First-principles data

[DFT-HSE06] thortveitite-type indium germanate: theoretical widest band gap in the vicinity of the Fermi level = 3.886 eV, theoretical gap between the highest occupied and lowest unoccupied levels = 3.886 eV [lab value: band gap = 4.43 eV]
[DFT-r2SCAN] Ag₂RhMg₃ (No. 123), substitutional Au on the Mg site (13-fold site), 1 in every 12 substituted: substitution energy = 0.73 eV
[DFT-PBEsol] NbScC₂(11-20) (No. 194), thickness t = 6.4 Å: γ_surf = 2.84 J/m^2
[DFT-r2SCAN] CrScO₄ (No. 141): net magnetization = 0.17 μB/atom
[DFT-PBEsol] ordered In₀.₁₂₅Ga₀.₈₇₅P₀.₇₅Sb₀.₂₅ (No. 6): theoretical widest band gap in the vicinity of the Fermi level = 0.340 eV, theoretical gap between the highest occupied and lowest unoccupied levels = 0.340 eV
[optB88-vdW] Sn₂Hf₃Se₅Te₅ (No. 1): average DOS within approximately ±0.4 eV of the Fermi level = 0.226 states/eV per atom
[rVV10] Ge2SbTe2Se (Pm): cell volume per atom = 30.2 A^3/atom
[DFT-HSE06] NiYSi (No. 109), neutral Ni monovacancy, 30-site supercell: average DOS within approximately ±0.4 eV of the Fermi level = 0.503 states/eV per atom